| Formula | Space group | Case | Theory | Remark | Result |
|---|---|---|---|---|---|
| Cl adatom on amorphous InGaZnO4 with 6.9 OH/nm² | - | coverage 0.86 per nm² | rev-vdW-DF2//r2SCAN+rVV10 | not checked against measurements; one small patch, and a learned potential made the glass; the surface is metastable, as it has a lower form | binding energy to the surface (negative if bound) -1.46 eV; E_ad referenced to 0.5 Cl2 -0.05 eV |
| aminated monoclinic HfO2(001), with 3.8 bridging NH2 and 3.8 bridging OH per nm² | - | reaction N-H* + Hf(NMe2)4 → N-Hf(NMe2)3* + HNMe2 (first ligand exchange), 1.06 nm² cell | RPBE//r2SCAN+rVV10 | not checked against measurements | energy of adsorption before reaction, with negative values for bound states 2.11 eV; energy change on going from the separated reactants to the separated products 0.63 eV; reaction energy at the most stable site found, from separated reactants to separated products 1.12 eV; E(adsorbed products) − E(separated reactants), before desorption 1.89 eV; desorption energy of the gaseous product -1.27 eV |
| SiO2 | P3121 | α-quartz structure, in tension along [2-1-10], other stresses relaxed | r2SCAN | - | volumetric strain at a tensile strain of 30% 13.6 %; volumetric strain at a tensile strain of 32.5% 14.4 % |
| B diffusion toward the bulk at the Ru(0001) surface | - | 1.7 B atoms/nm², from its most stable site up to 2.15 Å deep to that 2.15 to 4.3 Å deep | rev-vdW-DF2 | not checked against measurements | effective barrier for the overall process, ZPE not included 2.59 eV; ZPE correction to E_a 0.01 eV; pre-exponential factor at 300 °C 5.3e+12 s⁻¹ |
| conversion of Zn(C2H5)* + H* to Zn* + C2H6* over the molybdenum (110) surface | - | - | optB88-vdW//rev-vdW-DF2 | this method puts whole depositions too far uphill | Δ_rE for separately adsorbed species -0.06 eV |